DFT results

r2SCAN+rVV10 predicts that a Cl atom (in Cl2Si; bonded to Si; accepting an H bond from O; Cl-Si 2.23 Å) of the adsorbed product of the step O-H* + O-SiCl3* → (O)2SiCl2* + HCl (earlier: SiCl4 binds at O-H and loses Cl as HCl) on (0001)-oriented α-Al₂O₃ with its surface hydroxylated to 15.3 bridging OH per nm² (surface coverage 0.73 nm⁻²) (remark: the product may have lower forms) has an acceptor···H separation in the H bond accepted from O–H of 2.02 Å and a z − z(top heavy atom of the adsorbate-free surface) of 2.4 Å.